First-principles data

- ordered Hf<sub>0.5</sub>Zr<sub>0.5</sub>O<sub>2</sub> (space group Cmmm), Rh<sub>Hf</sub>: r²SCAN Bader charge of the Rh atom (defect charge -3) 0.80 e, Bader charge of the Rh atom (defect charge -5) -0.16 e